Simulation summary

RPBE//rev-vdW-DF2 predicts that W(110) with adsorbed WO2(C2H5)Cl (remark: the same calculation in rev-vdW-DF2 missed its lab check; some starts fell apart, so it may be short-lived) has an E_form (ref. W(s), CH4(g), HCl(g), H2O(g), H2(g)) of -1.12 eV.
rev-vdW-DF2 predicts that Ru(C5H7O2)(CO) adsorbed on ruthenium (0001) (acac: acetylacetonate) (remark: this method missed its lab check) has a formation energy referenced to solid Ru and gas-phase CH4, H2O and H2 of 5.67 eV.
RPBE//rev-vdW-DF2 predicts that BBB/RhAl(110) with mixed Al/Rh termination (remark: the same calculation in rev-vdW-DF2 missed its lab check) has an E_f (vs. BH3(g), H2(g)) of -1.00 eV.
HSE06 predicts that oxygen vacancy in amorphous In–Ga–Zn–O (In:Ga:Zn = 3:1:1) (mean over 3 sites with 3 In + 1 Zn around the O site, Fermi level at the conduction band minimum, against ½O2) (remark: a learned potential made the glass; not checked against measurements) has a formation energy in charge state +2 of 3.07 eV.